| Compound | Space group | System | Functional | Remark | Result |
|---|---|---|---|---|---|
| V3Ta2NbC6 | P-6 | - | LDA | - | near-Fermi-level density of states (DOS, window half-width ≈ 0.4 eV) 0.524 states/eV per atom |
| Cu2 O1 Ti4 | F$\bar{4}$3m, no. 216 | Zn$_{Cu}$ (6-fold site), 1/8 substitution | LDA | - | near-Fermi-level density of states (DOS, window half-width ≈ 0.4 eV) 1.029 states/eV per atom |
| C1 Ge1 Si2 | P3m1, no. 156 | P$_{Ge}$ (site 2 of 3), 1/9 substitution | PBEsol | - | near-Fermi-level density of states (DOS, window half-width ≈ 0.4 eV) 0.205 states/eV per atom |
| In2 P1 Te1 | R$\bar{3}$m, no. 166 | Cl$_{P}$, 1/7 substitution | r2SCAN | - | near-Fermi-level density of states (DOS, window half-width ≈ 0.4 eV) 0.256 states/eV per atom |
| MnP-type PdGe | Pnma, no. 62 | (010) surface plane, 3.6 Å thick film | LDA | - | near-Fermi-level density of states (DOS, window half-width ≈ 0.4 eV) 0.558 states/eV per atom |
| K₂WCl₆ | Fm3̄m | substitutional rubidium impurity at the potassium site, site fraction 1/8 | PBE | doubtful | near-Fermi-level density of states (DOS, window half-width ≈ 0.4 eV) 0.778 states/eV per atom |
| Co1 Ni1 | R$\bar{3}$m, no. 166 | V$_{Ni}^{×}$, 32-atom simulation cell | PBEsol | - | near-Fermi-level density of states (DOS, window half-width ≈ 0.4 eV) 1.197 states/eV per atom; DOS spin polarization near E$_{F}$ -68.49 %; total magnetic moment per cell 36.64 μ_B; largest local spin magnetic moment μ$_{spin}$ 1.762 μ_B |
| Cr1 Pt1 Se4 | P$\bar{3}$m1, no. 164 | - | rev-vdW-DF2 | - | near-Fermi-level density of states (DOS, window half-width ≈ 0.4 eV) 0.364 states/eV per atom; DOS spin polarization near E$_{F}$ 51.31 %; largest local spin magnetic moment μ$_{spin}$ 2.702 μ_B |
| Td-WTe$_{2}$ | - | - | r2SCAN+rVV10 | - | near-Fermi-level density of states (DOS, window half-width ≈ 0.4 eV) 0.218 states/eV per atom |
| C1 Ge1 Si6 | Pm, no. 6 | - | PBE | - | near-Fermi-level density of states (DOS, window half-width ≈ 0.4 eV) 0.098 states/eV per atom; formation energy referenced to the P2/m phases of GeSi$_{3}$ and CSi$_{3}$ 17.90 meV/atom |
| S5 Se3 Sn2 Ti2 | Pm, no. 6 | - | r2SCAN+rVV10 | - | near-Fermi-level density of states (DOS, window half-width ≈ 0.4 eV) 0.201 states/eV per atom |
| Bi3 Co1 | Pnma, no. 62 | - | PBEsol | - | near-Fermi-level density of states (DOS, window half-width ≈ 0.4 eV) 0.645 states/eV per atom |
| C1 Co2 Ir2 | P4/mmm, no. 123 | - | optB88-vdW | - | near-Fermi-level density of states (DOS, window half-width ≈ 0.4 eV) 1.407 states/eV per atom; DOS spin polarization near E$_{F}$ -24.78 %; largest local spin magnetic moment μ$_{spin}$ 1.372 μ_B |
| Li1 Mg1 Sr4 | I422, no. 97 | V$_{Mg}^{×}$, 24-atom simulation cell | PBE | - | near-Fermi-level density of states (DOS, window half-width ≈ 0.4 eV) 1.017 states/eV per atom |
| As1 Nb2 P3 Ta2 | C2, no. 5 | Hf$_{Nb}$ (site 1 of 2), 12.5% Hf substitution | optB86b-vdW | - | near-Fermi-level density of states (DOS, window half-width ≈ 0.4 eV) 0.257 states/eV per atom |
| Co1 Si3 Th1 | I4mm, no. 107 | - | PBEsol | - | near-Fermi-level density of states (DOS, window half-width ≈ 0.4 eV) 0.378 states/eV per atom |
| Al3 In9 S14 | Pm, no. 6 | - | PBEsol | - | near-Fermi-level density of states (DOS, window half-width ≈ 0.4 eV) 0.167 states/eV per atom |
| C1 Hf1 N1 Zr1 | R3m, no. 160 | V$_{Zr}^{×}$, 28-atom simulation cell | r2SCAN | - | near-Fermi-level density of states (DOS, window half-width ≈ 0.4 eV) 0.162 states/eV per atom |
| O4 Ru1 V1 | P2$_{1}$/c, no. 14 | - | PBE | - | near-Fermi-level density of states (DOS, window half-width ≈ 0.4 eV) 0.808 states/eV per atom |
| Al2 Cu1 | P2/m, no. 10 | Zn$_{Al}$ (next to 8 Al and 4 Cu), 1/24 substitution | PBEsol | - | near-Fermi-level density of states (DOS, window half-width ≈ 0.4 eV) 0.315 states/eV per atom |
| C1 Ta1 V1 | P$\bar{3}$m1, no. 164 | Mo$_{V}$, 1/8 substitution | LDA | - | near-Fermi-level density of states (DOS, window half-width ≈ 0.4 eV) 0.465 states/eV per atom |
| Ag1 Al6 Cu1 | P4/mmm, no. 123 | Zn$_{Cu}$, 1/4 substitution | LDA | - | near-Fermi-level density of states (DOS, window half-width ≈ 0.4 eV) 0.353 states/eV per atom |
| C1 Hf1 N1 Nb1 | P3m1, no. 156 | - | PBE | - | near-Fermi-level density of states (DOS, window half-width ≈ 0.4 eV) 0.189 states/eV per atom |
| Mo1 S3 Se1 Ti1 | P3m1, no. 156 | - | r2SCAN+D3(BJ) | doubtful: the average over energy may be far from the value at the Fermi level itself, and can even change the other way | near-Fermi-level density of states (DOS, window half-width ≈ 0.4 eV) 0.161 states/eV per atom |